Computed values

At the r²SCAN+rVV10 level, RbNaAg2Se2 (space group P-3m1, No. 164) shows an E above hull of 21 meV atom⁻¹, a cohesive energy per atom of 3.04 eV/atom and a crystallographic density Dx of 5.38 g cm⁻³. At the r2SCAN level, Li2PbTeO6 (space group Pnn2) shows a ΔHf of -1.47 eV/atom.